Q: What does HSE06 give for SnGe2O6 (P42/mnm) (temperature: 300)?
A: The c-axis lattice thermal conductivity at 300 K from the Boltzmann transport equation with HSE06 is 28.59 W/m·K.

Q: What does AMSET without the carriers' screening of phonons (r2SCAN's bands fitted to HSE06's, with spin-orbit coupling) give for Ag2ZnSiTe4 (I-4) (temperature: 300, bands: hse06, carriers: electrons, doping: 19)?
A: The μn at 300 K from AMSET is 882 cm2/V·s, the AMSET electron mobility along the second-best axis at 300 K is 820 cm2/V·s, the ratio of POP to total scattering rate for electrons in the pristine crystal at T = 300 K is 94 %, the intrinsic electron–polar-phonon scattering rate at 300 K is 13.3 per ps, the electron mobility at n = 10¹⁹ cm⁻³ and 300 K (AMSET) is 297 cm2/V·s and the AMSET n-type conductivity at 300 K for n = 10¹⁹ cm⁻³ is 476 S/cm.

Q: What does r2SCAN give for a (110) slab of CsZnGaTe3 (C2/c)?
A: The surface energy per unit area is 0.26 J/m^2.

Q: What does r2SCAN+rVV10 give for MgGa2GeN4 (I-42m)?
A: The ρ_calc is 5.28 g cm⁻³, the energy relative to competing phases is 23 meV atom⁻¹ and the crystal binding energy relative to isolated atoms is 4.60 eV per atom.

Q: What does r2SCAN give for MgZr4N6 (C2/m)?
A: The shear modulus G is 115 GPa and the Young's modulus of elasticity is 286 GPa.

Q: What does r2SCAN give for MoSi2N4 (P63/mmc)?
A: The ρ_calc is 4.73 g cm⁻³, the energy relative to competing phases is -58 meV atom⁻¹ and the crystal binding energy relative to isolated atoms is 5.97 eV per atom.

Task: estimate the r2SCAN result for HfZrO4 (I-4m2).
Answer: atomic volume 14.2 Å3/atom

Task: estimate the Boltzmann equation in r2SCAN result for ZrSn3O8 (Pmn21).
Answer: wave-like tunneling fraction of the lattice thermal conductivity at 300 K from the Boltzmann transport equation with r2SCAN 4.00 %, anisotropy factor κ_lat(max)/κ_lat(min) at T = 300 K from the BTE with the r2SCAN meta-GGA 1.57, lattice contribution to the thermal conductivity along the least conducting axis at 300 K, calculated by solving the BTE with the r²SCAN functional 20.28 W/m·K, ⟨Γ/ω⟩ (phonon BTE, r2SCAN, 300 K) 1.00 % and avg. lattice thermal conductivity (LTC) at 300 K with the r2SCAN meta-GGA 24.6 W/m·K

Task: estimate the G0W0 from r2SCAN result for Mg2AlC (R-3m).
Answer: τe at 2 eV (G₀W₀) 7.2 fs, G0W0 electron inelastic scattering length at 2 eV 5.5 nm, G0W0 electron inelastic scattering length at 5 eV 1.7 nm, G0W0 quasiparticle lifetime of holes 2 eV below the Fermi level 9.4 fs and inelastic scattering length of holes at 2 eV in the G0W0 approximation 5.2 nm

Task: estimate the r2SCAN result for a (011) slab of modderite (CoAs).
Answer: surface energy per unit area 1.03 J/m^2

Task: estimate the r2SCAN result for a (100) slab of Pt3Bi2S2 (I213).
Answer: surface energy per unit area 0.65 J/m^2

Q: What does r2SCAN give for ZrV2O7 (R-3)?
A: The shear modulus G is 17 GPa and the Young's modulus of elasticity is 37 GPa.